First-principles data

The (Ca(Hf) + Ta(Hf)) complex in monoclinic HfO2 (charge -2, spin 1/2, about C1 symmetry, nucleus: Ta with 7 O at 1.96 to 2.26 Å, part of the defect and with the most spin) was studied in PBEsol on HSE06 geometries (remark: transition-metal guests' couplings missed their lab check; the orbital term is left out, and may be large; the isotropic part lacks core polarization), where its axial component b of the ¹⁸¹Ta hyperfine tensor (A∥ = A_iso + 2b) equals -60.2 MHz. A Ta(Hf) center in ordered Hf0.5Zr0.5O2 (space group No. 7) (polar orthorhombic phase, Hf and Zr in alternate (001) planes, charge -2, spin 1/2, about C1 symmetry, nucleus: Ta with 6 O at 2.06 to 2.36 Å, part of the defect and with the most spin) was studied in r2SCAN on HSE06 geometries (remark: transition-metal guests' couplings missed their lab check; this charge is never the stable one; the orbital term is left out, and may be large; the isotropic part lacks core polarization; in a test radical the isotropic part was over 25% off the all-electron value), where its axial component b of the ¹⁸¹Ta hyperfine tensor (A∥ = A_iso + 2b) equals 34.9 MHz.